DFT results

gas-phase ion-pair formation e⁻ + Al(iPr)Cl2 → AlCl2⁻ + iPr⁺ + e⁻ by B2GP-PLYP-D3(BJ)//ωB97X-D3(BJ) (remark: not checked against measurements) => thermochemical threshold at 0 K 8.16 eV
gas-phase dissociative electron attachment e⁻ + IrCp(CO)2 → IrCp(CO)⁻ + CO by B2GP-PLYP-D3(BJ)//ωB97X-D3(BJ) (remark: not checked against measurements) => thermochemical threshold at 0 K 1.42 eV
the gas-phase dissociative electron attachment e⁻ + PH2(vinyl) → PH(vinyl) + H⁻ by ωB97M-V//ωB97X-D3(BJ) (remark: not checked against measurements) => thermochemical threshold at 0 K 2.48 eV
the gas-phase dissociative ionization e⁻ + MoCl(NCMe) → Mo(NCMe) + Cl⁺ + 2 e⁻, NCMe: acetonitrile by r2SCAN-D4//ωB97X-D3(BJ) (remark: not checked against measurements; a ground state's spin is unsure) => thermochemical threshold at 0 K 17.54 eV
gas-phase electron-impact dissociative ionization e + CF3CH2CH3 → CF3⁺ + C2H5 + 2e, parent molecule: 1,1,1-trifluoropropane by r2SCAN-D4//ωB97X-D3(BJ) => thermochemical threshold at 0 K 13.05 eV
the gas-phase dissociative ionization e⁻ + Ir(hfac)(CO)2 → Ir(CO)2 + hfac⁺ (rearranged) + 2 e⁻, hfac: hexafluoroacetylacetonato by r2SCAN-D4//ωB97X-D3(BJ) (remark: not checked against measurements) => thermochemical threshold at 0 K 14.93 eV
the gas-phase dissociative electron attachment e⁻ + SnH2(NH3) → SnH(NH3)⁻ (as loosely held pieces) + H by B2GP-PLYP-D3(BJ)//ωB97X-D3(BJ) (remark: not checked against measurements) => thermochemical threshold at 0 K 2.02 eV
the gas-phase dissociative electron attachment e⁻ + ZnCl2(NMe3) → ZnCl(NMe3) + Cl⁻ by r2SCAN-D4//ωB97X-D3(BJ) (remark: not checked against measurements) => thermochemical threshold at 0 K 1.06 eV
gas-phase dissociative ionization e⁻ + TaEtCl → TaEt⁺ (rearranged) + Cl + 2 e⁻ by B2GP-PLYP-D3(BJ)//ωB97X-D3(BJ) (remark: not checked against measurements; a ground state's spin is unsure) => thermochemical threshold at 0 K 11.81 eV
the gas-phase ion-pair formation e⁻ + GaMe(NiPr2) → GaMe⁺ + NiPr2⁻ + e⁻ by PBE0-D3(BJ)//ωB97X-D3(BJ) (remark: not checked against measurements) => thermochemical threshold at 0 K 8.56 eV
dissociative attachment process e + GeOF → F⁻ + GeO in the gas phase by ωB97M-V//ωB97X-D3(BJ) (remark: not checked against measurements) => thermochemical threshold at 0 K -0.74 eV
gas-phase dissociative electron attachment e⁻ + Ta(NMe2)3 → Ta(NMe2)2 + NMe2⁻ by r2SCAN-D4//ωB97X-D3(BJ) (remark: not checked against measurements) => thermochemical threshold at 0 K 3.26 eV
the gas-phase dissociative ionization e⁻ + LaH → La⁺ + H + 2 e⁻ by ωB97M-V//ωB97X-D3(BJ) (remark: not checked against measurements; spin-contaminated; an atom's spin-orbit lowering may be too small) => thermochemical threshold at 0 K 8.19 eV
electron-impact polar dissociation of Al(OH2) gas to Al⁻ + H2O⁺ by ωB97M-V//ωB97X-D3(BJ) (remark: not checked against measurements; a structure keeps a stray imaginary mode; the neutral has a lower form) => thermochemical threshold at 0 K 12.47 eV
gas-phase dissociative ionization e⁻ + NiCl2(NMe3) → NiCl2⁺ + NMe3 + 2 e⁻ by ωB97M-V//ωB97X-D3(BJ) (remark: not checked against measurements; a ground state's spin is unsure; spin-contaminated) => thermochemical threshold at 0 K 12.77 eV
the gas-phase dissociative ionization e⁻ + SOF4 → SOF3 + F⁺ + 2 e⁻ by ωB97M-V//ωB97X-D3(BJ) (remark: not checked against measurements) => thermochemical threshold at 0 K 21.11 eV
process e⁻ + Co(SiCl3)(CO) → Co(SiCl3)⁻ + CO (DEA, gas phase) by ωB97M-V//ωB97X-D3(BJ) (remark: not checked against measurements; a ground state's spin is unsure) => thermochemical threshold at 0 K -0.24 eV
gas-phase dissociative ionization e⁻ + Si(allyl)H3 → SiH3⁺ + allyl + 2 e⁻ by PBE0-D3(BJ)//ωB97X-D3(BJ) (remark: not checked against measurements) => thermochemical threshold at 0 K 11.10 eV
gas-phase dissociative ionization e⁻ + Mo(CNMe) → Mo + CNMe⁺ + 2 e⁻, CNMe: methyl isocyanide by CCSD(T)//ωB97X-D3(BJ) (remark: not checked against measurements; a ground state's spin is unsure) => thermochemical threshold at 0 K 11.86 eV
the gas-phase ion-pair formation e⁻ + IrClBr2 → IrClBr⁺ + Br⁻ + e⁻ by ωB97M-V//ωB97X-D3(BJ) (remark: not checked against measurements; a ground state's spin is unsure) => thermochemical threshold at 0 K 8.49 eV
gas-phase dissociative electron attachment e⁻ + AlH2(NEt2) → AlH(NEt2) + H⁻ by B2GP-PLYP-D3(BJ)//ωB97X-D3(BJ) (remark: not checked against measurements) => thermochemical threshold at 0 K 3.06 eV
electron-induced heterolytic cleavage TiOI → TiO⁺ + I⁻ in the gas phase by CCSD(T)//ωB97X-D3(BJ) (remark: not checked against measurements; some of this molecule's thresholds have a large triples correction) => thermochemical threshold at 0 K 7.18 eV
gas-phase dissociative ionization e⁻ + InMe(O2CH) → InMe⁺ + O2CH + 2 e⁻ by B2GP-PLYP-D3(BJ)//ωB97X-D3(BJ) (remark: not checked against measurements) => thermochemical threshold at 0 K 10.42 eV
the gas-phase dissociative ionization e⁻ + POI2 → PI2 + O⁺ + 2 e⁻ by ωB97M-V//ωB97X-D3(BJ) (remark: not checked against measurements) => thermochemical threshold at 0 K 18.63 eV